DFT results

Q: What does PBE0 give for F on O's site next to W on In's site in InGaZnO4 (P2/m) (an ordered alloy)?
A: The Eb (> 0 is attractive) for F_O[1+] + W_In[2+] -> (F_O-W_In)[3+] is -0.54 eV and the Eb (> 0 is attractive) for F_O[1+] + W_In[1+] -> (F_O-W_In)[2+] is -0.37 eV.